Simulation summary

At the DFT (PBEsol) level, LaCrTeO6 [P-31c] (+1.5% uniaxial strain along [11-20]) shows a calculated bandgap of 1.01 eV.

According to WC, TaFePtNi [P4mm] has a calculated bandgap of 0.00 eV.